First-principles data

r2SCAN+rVV10 gives a freestanding (010)-oriented nonpolar Pbcn ZrO2 thin film with a thickness of 8 cation layers (indices based on a 5.0 × 5.6 × 5.2 Å unit cell, bare surfaces) (remark: not checked against measurements; the Pbcn crystal isn't quite a minimum; it may have no barrier to the lower form; only metastable) a surface stress along the cell's 5.03 Å edge (positive if tensile) of 0.03 N/m, a surface stress perpendicular to the cell's 5.03 Å edge (positive if tensile) of -5.81 N/m and a magnitude of the shear surface stress along the cell's 5.03 Å edge of 0.01 N/m.